[transition-state theory on optB88-vdW//r²SCAN+rVV10] amorphous Al2O3 with 7.2 OH per 100 Å² of surface, reaction O-H* + MoCl5 → O-MoCl4* + HCl at a full inhibitor layer of pyrrole (bound by pyrrole + OH* → C4H4N* + H2O; 2.7 per nm²), A = 1.11 nm², P = 10 Pa (remark: not checked against measurements; from a constrained structure, not a true saddle; one patch of a glass that a learned potential made; the slab has a lower form; the true top may be higher; with estimated vibrations): kB T² d ln k/dT for the reaction from the adsorbed state at 400 °C = 0.38 eV, log10[k(400 °C)/s⁻¹] for the adsorbed precursor state reacting = 10.4, log10 of the reaction probability at 400 °C = 0.0
[CCSD(T)//ωB97X-D3(BJ)] the gas-phase dissociative electron attachment e⁻ + CClI2 → CI2⁻ + Cl (remark: not checked against measurements): 0 K thermochemical threshold energy = 0.79 eV
[PBE0-D3(BJ)] the gas-phase reaction SnCl3(NHMe) → SnHCl3 + HN=CH2: size of the imaginary frequency along the reaction coordinate at the transition state = 815 cm⁻¹, TS C-H bond distance (cleaving bond) = 1.798 Å, TS Sn-N bond distance (cleaving bond) = 2.162 Å, internuclear distance of the partially formed Sn-H bond in the activated complex = 1.884 Å
[r²SCAN+rVV10 with PBEsol's Born charges and ε∞] Zr-doped BaTiO3 perovskite (1 Zr replacing Ti per 8 f.u.), fully relaxed, space group R3m, pseudocubic a ≤ b ≤ c, single-domain response at constant strain, 0 K (remark: this method missed its lab check; the cell is polar, so this may be a frozen ferroelectric's response): average static dielectric constant = 40.7, static k-value in the a direction = 40.7, static relative permittivity along the b axis = 40.7, static dielectric constant along c = 40.7
[RPBE ΔSCF on r²SCAN+rVV10 geometries] bare Mo(110), surface Mo atom (bonded to H and 10 Mo, and to C and Co of the adsorbate; 0.1 Å above the adsorbate-free surface's top heavy atom) beside intact adsorbed CoCp2, coverage 0.89 per nm² (remark: its lab check passed, but had no case like this; partly dissociated, with a bond stretched by over 18%): Mo 3d5/2 binding energy (referenced to the Fermi level, calibrated to one measured line) = 227.83 eV, Mo 3d5/2 binding energy shift relative to the substrate peak = -0.07 eV
[rev-vdW-DF2] clean AlAs(110), band of the symmetric C-H stretch of CH3 bonded to C (3 modes per cell) at the reacting site after the step AsH2C(CH3)3(g) → AsHC(CH3)3* + H* (at two bonded surface atoms (bare Al and bare As)), 1.4 nm² per periodic cell (remark: the product may have lower forms): harmonic freq. (intensity-weighted avg.) = 2903 cm⁻¹
[r2SCAN meta-GGA] monoclinic HfO2 (P21/c), Si on Hf's site next to interstitial H, charge +1: QTAIM charge of a single Hf atom 4.0 Å away from the defect centre = 2.65 e, QTAIM charge of a single O atom 4.0 Å away from the defect centre = -1.35 e
[LAK on r²SCAN geometries] amorphous InGaZnO4 quenched at 3 K/ps, O atom (bonded to 1 In, 1 Ga and 1 Zn; to 1 In, 1 Ga and 2 Zn without the defect; 3.39 Å from the defect) at an O vacancy (charge 0; the missing O was bonded to 1 In, 1 Ga and 2 Zn; nearest metals Zn at 1.7 Å, Ga at 1.8 Å, Zn at 2.3 Å, In at 2.4 Å and Zn at 2.9 Å) (remark: such values missed their lab check; a learned potential made the glass): ¹⁷O quadrupolar coupling constant C_Q = 4.24 MHz
[LAK on r²SCAN geometries] In-Zn-O in the amorphous phase (In:Zn at. ratio 5:1), Zn atom (bonded to 5 O at 1.98 to 2.24 Å), defect-free, melt-quenched sample 1 (remark: such values missed their lab check; a learned potential made the glass): ⁶⁷Zn quadrupolar coupling constant C_Q = -18.9 MHz
[HSE06-D3(BJ)//r²SCAN+rVV10] SiO2(0001) (α-quartz, 9.7 geminal SiOH/nm²), etch step (*O)2SiF2 + Cl2(g) → (*O)SiClF2 + *OCl (Cl2 breaking the Si-O back bond), A_cell = 1.44 nm² (remark: a ligand bridges two atoms, which the equation doesn't show): calculated energy gap Eg of the thin slab with its surface states after reaction, before product desorption = 5.90 eV
[r²SCAN-D4//ωB97X-D3(BJ)] gaseous CF3CO, name: trifluoroacetyl radical (remark: not checked against measurements): vertical ionization energy = 10.02 eV, VEA = 0.73 eV, vertical electron detachment energy of the anion = 1.78 eV
[transition-state theory with Eckart tunneling on PW6B95-D3(BJ)//ωB97X-D3(BJ)] gas-phase reaction Ru(dmbd)(CO)2 + SiH3NHSiH3 → RuH(N(SiH3)2)(dmbd)(CO)2, second reactant: a molecular model of an imide bridge; surface modeled: silicon nitride; dmbd: 2,3-dimethylbutadiene (remark: not checked against measurements): log10 k_HPL at 100 °C (k in cm³/molecule/s) = -25.6, log10 k_HPL at 200 °C (k in cm³/molecule/s) = -23.7, log10 k_HPL at 300 °C (k in cm³/molecule/s) = -22.5, log10 k_HPL at 400 °C (k in cm³/molecule/s) = -21.5
[HSE06 hybrid DFT] ordered In0.125Al0.875N (Cm, monoclinic), Mg atom occupying an In lattice site (Mg_{In}), alloy with ordered site occupancies (remark: a further charge may be stable; not checked against measurements): upper limit of the stable charge-state range = 0.00 e, lowest stable defect charge state = -1 e
[LAK on r²SCAN geometries] Ga-Zn-O in the amorphous phase (Ga:Zn at. ratio 1:1), O atom (neighbours Ga at 1.85 Å (which has 4 O), Zn at 2.01 Å (5 O), Zn at 2.04 Å (4 O), Zn at 2.07 Å (4 O); 2.53 Å from the defect) at interstitial H (charge 0; as H on metal; nearest metals Zn at 1.7 Å, Zn at 1.8 Å, Ga at 3.2 Å, Ga at 3.3 Å and Ga at 3.3 Å) (remark: a learned potential made the glass; the structure isn't a minimum in HSE06; this form is never the stable one in HSE06): site-projected s spin magnetisation (PAW sphere) = 0.004 electrons, α minus β p-electron population in the atom's PAW sphere = 0.111 electrons
[HSE06 hybrid DFT] a Si dangling bond (backed by three C) with added O near the interface of SiO2 on the polar faces of 4H-SiC, 0.8 Å into the 4H-SiC from interface 1, the Si face, (0001), of 4H-SiC against SiO2 (remark: one site in one model; the site was built around H, so may be tight; a lower structure may be missing; the passivant also bonds to other atoms; not checked against measurements): O binding energy at fixed charge state q = -1 (free-atom reference, positive = bound) = 7.02 eV, oxygen binding energy referenced to the isolated atom (Fermi energy at the center of the 4H-SiC bandgap, positive if favorable) = 5.38 eV, O removal energy referenced to the free atom at EF = Ev + Eg of 4H-SiC (positive if bound) = 7.02 eV
[rev-vdW-DF2//r²SCAN+rVV10] clean (111) surface of copper, reaction MoO2Cl2 → MoO2Cl* + Cl* at a full inhibitor layer of acetylacetone (enol) (bound by Hacac → C5H7O2* + ½ H2; 2.7 per nm²), in-plane cell area 1.48 nm² (remark: not checked against measurements; the inhibitors move aside, over an unknown barrier): ΔE, separated reactants → adsorbed products = -1.33 eV